{"formula": "4H-CSi", "case": "Cr_{Si} center, 4H phase, Si h-site, charge q = 0, 2 unpaired spins", "xc": "r2SCAN + T-matrix", "remark": "not checked against measurements; leaves out scattering by the defect's spin or reorientation", "first (lowest) phonon-scattering resonance frequency, from phase shifts, whether sharp or broad [THz]": 7.1}
{"formula": "c-BN", "case": "C_{B}–C_{B}, charge -1, spin 1/2, about C1 symmetry, nucleus: B with 4 N at 1.49 to 1.59 Å, 2.81 Å from the atom with the most spin", "xc": "r2SCAN on HSE06 geometries", "remark": "this charge is never the stable one", "C_Q(¹¹B) [MHz]": -0.86, "spin-up minus spin-down electron count in the atom's Voronoi cell [electrons]": 0.004}
{"formula": "amorphous oxide with a metal composition of In:Ga:Zn = 4:2:3", "case": "O atom (bonded to 3 In and 1 Zn; 2.51 Å from the defect) at an O vacancy holding two H (charge 0; as two H on metals; the missing O was bonded to 1 In, 1 Ga and 2 Zn; nearest metals Ga at 1.6 Å, Zn at 1.9 Å, In at 2.5 Å, Zn at 2.7 Å and Zn at 3.4 Å)", "xc": "r2SCAN meta-GGA", "remark": "such values missed their lab check; a learned potential made the glass", "C_Q(¹⁷O) [MHz]": 3.88, "EFG asymmetry parameter η": 0.64}
{"formula": "alpha-cristobalite SiO2 (101) surface carrying 4.9 × 10¹⁴ single silanols/cm²", "case": "band of the Hf-O stretch of O bonded to Hf (one mode per cell) at the reacting site after the step O-HfCl3* + O → O-HfOCl2* + Cl (earlier: HfCl4 binds at O-H and loses Cl as HCl), cell area 1.6 nm²", "xc": "r2SCAN+rVV10", "remark": "not checked against measurements; the product may have lower forms", "IR intensity per cell from the dynamic dipole normal to the surface [km/mol]": 7.4}
{"formula": "hexagonal CW", "sg": "No. 187", "case": "WC-type phase, under pure shear stress on (10-11) along [-12-10]", "xc": "r2SCAN meta-GGA", "linear-elastic shear modulus [GPa]": 274}
{"formula": "Ge dangling bond with three Ge back-bonds in the near-interface region of Ge(001) covered by GeO2", "case": "1.5 Å into the Ge from interface 2, total charge 0, reaction: Ge-H + H2O → Ge-OH + H2", "xc": "r2SCAN + transition-state theory with a kT/h prefactor", "remark": "one path at one site in one model; not checked against measurements", "log10(k_f/s⁻¹) with zero-point energy correction at 125 °C": -8.4, "log10(k_f/s⁻¹) with zero-point energy correction at 400 °C": 0.5}
{"formula": "initially bare cubic TaN(100), then modified (added Cl: 1.3 per nm²)", "case": "recoil ejection of Cl from the surface, kick along the outward normal to the Cl atom, which has 1 Cl-Ta bond to the surface and is outermost, 0.77 nm² cell at 0 K", "xc": "r2SCAN molecular dynamics", "remark": "not checked against measurements", "estimated kinetic energy remaining in the outward motion of Cl once free of the surface, given a recoil of 6.858 eV [eV]": 2.30}
{"formula": "amorphous oxide with a metal composition of In:Ga:Zn = 1:2:1", "case": "O atom (neighbours Ga at 1.85 Å (which has 4 O), Ga at 1.87 Å (4 O), Zn at 1.94 Å (3 O); 2.62 Å from the defect) at an O vacancy (charge 0; the missing O was bonded to 2 In, 1 Ga and 1 Zn; nearest metals Zn at 1.7 Å, In at 2.1 Å, In at 2.1 Å, Ga at 2.5 Å and In at 3.3 Å)", "xc": "r2SCAN with half a core hole", "remark": "such values missed their lab check; a learned potential made the glass", "shift in the O K-edge absorption threshold with respect to the same atom without the defect [eV]": 0.19, "E_centroid(with defect) − E_centroid(without defect) for the same atom's O K-edge absorption [eV]": -0.25}